Hf₃S₅Se, atomically thin sheet, isotropic in-plane strain of +1.5% by r²SCAN => EA 4.97 eV
GeBi2Te4, sheet, +0.5% uniaxial strain in its plane, at right angles to a shortest lattice vector by PBEsol (remark: doubtful) => EA 4.44 eV
BiSbSTe₂, atomically thin sheet, isotropic in-plane strain of +0.5% by PBE => EA 4.51 eV
TlI (thallium(I) iodide), atomically thin sheet, isotropic in-plane strain of +1.5% by rev-vdW-DF2 => EA 2.76 eV
Sb₂STe₂, atomically thin sheet by PBEsol (remark: doubtful) => EA 4.90 eV
GaS (gallium(II) sulfide), atomically thin sheet, +0.8% uniaxial strain along the shortest lattice vector by HSE06@PBE => EA 3.30 eV
SnSe, sheet by HSE06@PBE => EA 3.31 eV
MoSSe, atomically thin sheet, isotropic in-plane strain of +4.8% by HSE06@PBE => EA 4.21 eV
HfTiS₂Se₂, atomically thin sheet by PBEsol => EA 5.76 eV
HfZrS4, sheet by LDA => EA 5.52 eV
TiS₂ (titanium disulfide), atomically thin sheet, same cell size and shape as TiSe₂ by r²SCAN => EA 5.74 eV
GaCrS₂Br₂, atomically thin sheet by PBEsol+U (remark: doubtful) => EA 5.75 eV